With hybrid DFT (HSE06), we obtain for monoclinic NaAlGe2O6 in C2/c a theoretical Eg^dir of 5.52 eV and a theoretical band gap with SOC of 5.49 eV. With hybrid DFT (HSE06), we obtain for monoclinic Na6Si2S7 in C2/c a theoretical Eg^dir of 4.31 eV and a theoretical band gap with SOC of 4.27 eV. With DFT (r2SCAN), we obtain for GeO2 in C2221 a theoretical Eg^dir of 4.27 eV. When GeO2 (rutile, P42/mnm) is measured, the band gap is 4.6 eV. With hybrid DFT (HSE06), we obtain for triclinic C9H4ClErN2O8 in P-1 (remark: 4f levels left out) a theoretical Eg^dir of 3.89 eV. With r2SCAN+rVV10, we obtain for C8H16Cl2O2Pt in C2/c a theoretical Eg^dir of 3.27 eV and a theoretical band gap with SOC of 3.02 eV. With hybrid DFT (HSE06), we obtain for orthorhombic KVCl5 in Imm2 a theoretical Eg^dir of 2.73 eV. With hybrid DFT (HSE06), we obtain for LiCdBO3 in P-1 a theoretical Eg^dir of 4.26 eV and a theoretical band gap with SOC of 4.26 eV. Calculations on K3BSe3 in C2/c with hybrid DFT (HSE06) yield a theoretical Eg^dir of 3.23 eV and a theoretical band gap with SOC of 3.14 eV. With hybrid DFT (HSE06), we obtain for rhombohedral Gd6MoO12 in R-3 a theoretical Eg^dir of 3.55 eV. With DFT (r2SCAN), we obtain for monoclinic barium orthotellurate in P2_1/c a theoretical Eg^dir of 4.21 eV and a theoretical band gap with SOC of 4.12 eV. With r2SCAN+U, we obtain for rhombohedral NaIn2VF6 in R-3m a theoretical Eg^dir of 1.83 eV. With hybrid DFT (HSE06), we obtain for orthorhombic Rb2KCrOF5 in Fmm2 a theoretical Eg^dir of 2.68 eV. Calculations on TlBi2O4Br in P4/mmm with hybrid DFT (HSE06) yield a theoretical Eg^dir of 3.04 eV, a theoretical band gap with SOC of 2.08 eV and a theoretical lowest direct bandgap including spin-orbit interaction of 2.83 eV. With hybrid DFT (HSE06), we obtain for CsCaPdF6 in Imma a theoretical Eg^dir of 3.16 eV. Calculations on CaYbFeN2 in C2/m with hybrid DFT (HSE06) yield a theoretical Eg^dir of 0.76 eV. With r2SCAN+U, we obtain for triclinic BaMo(BO3)2 in P-1 a theoretical Eg^dir of 1.63 eV. With hybrid DFT (HSE06), we obtain for monoclinic Bi4MnS7 in C2/m a theoretical Eg^dir of 1.69 eV. With hybrid DFT (HSE06), we obtain for tetragonal K3NiO2 in P4_2/mnm a theoretical Eg^dir of 3.04 eV. With GW (G₀W₀@r2SCAN), we obtain for trigonal AlGeO3 in P-31m a theoretical Eg^dir of 6.24 eV, a QP weight at the VBM of 0.81, a renormalisation factor Z at the conduction-band minimum of 0.84, a theoretical band gap with SOC of 6.24 eV and a theoretical lowest direct bandgap including spin-orbit interaction of 6.24 eV. Calculations on cubic LaPdSb in F-43m with r2SCAN+rVV10 yield a theoretical Eg^dir of 1.06 eV and a theoretical band gap with SOC of 0.35 eV. With hybrid DFT (HSE06), we obtain for monoclinic Th(CO3)2 in C2/c a theoretical Eg^dir of 6.55 eV, a theoretical band gap with SOC of 6.54 eV and a theoretical lowest direct bandgap including spin-orbit interaction of 6.58 eV. With hybrid DFT (HSE06), we obtain for rhombohedral TaNS in R-3m a theoretical Eg^dir of 1.53 eV, a theoretical band gap with SOC of 1.42 eV and a theoretical lowest direct bandgap including spin-orbit interaction of 1.42 eV. With hybrid DFT (HSE06), we obtain for monoclinic Hg3PI3 in Pm a theoretical Eg^dir of 1.62 eV, a theoretical band gap with SOC of 1.45 eV and a theoretical lowest direct bandgap including spin-orbit interaction of 1.45 eV. Calculations on monoclinic K2TlLaF8 in P2/m with hybrid DFT (HSE06) yield a theoretical Eg^dir of 5.05 eV, a theoretical band gap with SOC of 5.03 eV and a theoretical lowest direct bandgap including spin-orbit interaction of 5.03 eV.